Calculated properties

hydroxylated monoclinic HfO<sub>2</sub> (-111) facet with 2.3 terminal OH and 2.3 μ-OH groups per nm², Hf atom (in Cl2HHfO; bonded to O and 2 Cl, and to 3 O of the surface) of the adsorbed product of the step O-HfCl3* + H2O → O-HfCl2(OH)* + HCl (earlier: HfCl4 binds at O-H and loses Cl as HCl), adsorbed at an areal density of 0.76/nm² by r2SCAN ΔSCF on r2SCAN+rVV10 geometries (remark: not checked against measurements; the product may have lower forms; less sure for a transition metal in a compound) -> Hf 4f7/2 chemical shift referenced to the hafnium atom bonded to 4 Cl in the free HfCl<sub>4</sub> molecule -2.41 eV, Hf 4f7/2 XPS shift due to initial-state effects, relative to Hf with 4 bonded Cl neighbors in HfCl<sub>4</sub> vapor -1.34 eV, Hf 4f7/2 final-state shift (screening part only) vs. Hf bonded to 4 Cl in HfCl<sub>4</sub>(g) -1.07 eV
α-cristobalite SiO2(101) with 4.9 single silanols per nm², Hf atom (in C6H19HfN4; bonded to 3 N, and to 2 O of the surface) of the adsorbed product of the step O-Hf(NEtMe)3* + N2H4 → O-Hf(NEtMe)2(NHNH2)* + HNEtMe (earlier: Hf(NEtMe)4 binds at O-H and loses NEtMe as HNEtMe), coverage 0.61 per nm² by r2SCAN ΔSCF on r2SCAN+rVV10 geometries (remark: not checked against measurements; the product may have lower forms; less sure for a transition metal in a compound) -> Hf 4f7/2 binding energy shift relative to Hf bonded to 4 N in gas-phase Hf(NEtMe)4 1.02 eV, initial-state part of the Hf 4f7/2 shift (relative to Hf bonded to 4 N in gaseous Hf(NEtMe)4) 1.36 eV, final-state (screening) part of the Hf 4f7/2 shift (relative to Hf bonded to 4 N in gaseous Hf(NEtMe)4) -0.34 eV